Simulation summary

formula & space group & theory & heat of formation [eV per atom] \\
\hline
Ba₂Mg₂Bi₂Sb & C2/m, monoclinic & r²SCAN+rVV10 & -0.83 \\